Computed values

Sc3RuGa2Al3 (space group P31m), Zn substituting for Ga, 1 in 6 by DFT-r2SCAN -> lattice constant a 6.635 Å, length of lattice vector c 4.145 Å, average nearest-neighbor distance at the 9-coordinate dopant site 2.783 Å, lattice volume change on a per-atom basis -0.070 %
monoclinic Ti₂TaMo₆ (space group C2/m) by DFT-r2SCAN -> volume per atom 16 Å3/atom
tetragonal VRh₃Ga₂ (space group P4/mmm), indium incorporated on the gallium sublattice, 1/8 substitution by mBEEF -> electronic density of states near the Fermi level (within about 0.4 eV) 0.579 states/eV per atom
MnAuZn6 (space group P4/mmm), Ag substituting for Zn (next to 4 Mn and 8 Zn), 4.17% Ag by PBEsol+DMFT -> maximum dynamically screened moment of a d shell in the paramagnetic state 2.759 Bohr magnetons, max. instantaneous d moment 3.014 Bohr magnetons
trigonal CdZn₂Se₃ (space group P3m1), (11-20) surface plane, 4.1 Å thick layer by PBE0@PBE -> calculated bandgap 3.9 eV
orthorhombic Ca₂SnS₄ (space group Pbam), (100) surface plane, 17.6 Å thick layer by DFT-r2SCAN -> EA 4.9 eV
orthorhombic Sr₃Pd₂Al₉ (space group Immm) by r2SCAN+D3(BJ)-ATM+SOC -> electronic density of states near the Fermi level (within about 0.4 eV) 0.363 states/eV per atom
orthorhombic Ga₇AsSb₆ (space group Imm2), neutral arsenic antisite on the antimony site (site 2 of 3), 28-atom cell, chemical potentials of the pure elements by PBEsol+D3(BJ) (remark: doubtful: it includes the strain energy of another functional's geometry) -> energy of formation -0.1 eV
hexagonal Y₂Co₁₂P₇ (space group P-6), arsenic incorporated on the phosphorus sublattice (site 1 of 3), 1/14 substitution by DFT-r2SCAN -> average nearest-neighbor distance at the 3-coordinate dopant site 2.199 Å
triclinic Pd₅Au₄Ag₂ (space group P-1) by DFT-PBEsol -> Hill shear modulus 52.99 GPa, Hill-averaged Young's modulus 144.5 GPa, νH 0.364, polycrystalline P-wave velocity 4.100 km s⁻¹, S-wave velocity of the polycrystalline material 1.897 km s⁻¹, ΘD (elastic) 253.8 K
TiSnS3Se (space group Imm2), As substituting for Se, 1 in 6 by r2SCAN+SOC (remark: doubtful: it includes the strain energy of another functional's geometry) -> substitutional energy 1.4 eV
tetragonal NbAlC (space group P4/nmm), (110) surface plane, 8.9 Å thick layer by DFT-r2SCAN -> WF 3.7 eV
monoclinic Cd₃S₂O (space group Cc) by DFT-HSE06 -> calculated bandgap 1.6 eV
monoclinic Ge₂Si₃ (space group C2/c), (110) surface plane, H-terminated 9.4 Å slab by N12-SX -> ionization energy 5.1 eV
YPt9Ga2 (space group P4/mmm), neutral Pt vacancy (site 4 of 4), 24-atom cell by TM -> electronic density of states near the Fermi level (within about 0.4 eV) 0.578 states/eV per atom
inverse Heusler Mn₂CoGa, aluminum incorporated on the cobalt sublattice, 1/8 substitution by DFT-PBEsol (remark: doubtful) -> substitutional energy 0.6 eV
rhombohedral Ti₃PtSe₆ (space group R-3), neutral titanium vacancy defect (site 2 of 2), 30 atoms per supercell by DFT-r2SCAN -> electronic density of states near the Fermi level (within about 0.4 eV) 0.505 states/eV per atom
orthorhombic BaZnCl₄ (space group Pbcn), (001) surface plane, 3.4 Å thick layer by DFT-HSE06 -> surface energy σ 0.2 J m-2
tetragonal CaCu₄P₂ (space group P4₂/mnm), (001) surface plane, 5.6 Å thick layer by DFT-PBEsol -> surface energy σ 1.3 J m-2
SrAuAg2 (space group R3m) by PET-OMat-S (machine-learned potential) -> lowest zone-centre optic mode frequency (negative when imaginary) 45.16 cm-1
orthorhombic Sc₃HfZr₂Ru₃Ir₃ (space group Imm2) by DFT-PBEsol -> electronic density of states near the Fermi level (within about 0.4 eV) 0.341 states/eV per atom, Hill shear modulus 87.84 GPa, Hill-averaged Young's modulus 228.9 GPa, ω_max(Γ) of the simulation cell 294.1 cm-1, ΔH_mix relative to ScZrRuIr (F-43m) and ScHfRuIr (F-43m) 0.384 meV per atom, νH 0.303
Ir2PdZn4 (space group I4/mmm), Pt substituting for Pd, 1 in 4 by r2SCAN+SOC -> electronic density of states near the Fermi level (within about 0.4 eV) 0.244 states/eV per atom
In5PAs4 (space group Imm2) by SevenNet-0 (machine-learned potential) -> volume per atom 29 Å3/atom
tetragonal Ta₃W₂Ru (space group P4/mmm) by PET-OMAD-S (machine-learned potential) -> formation energy per atom -0.2 eV per atom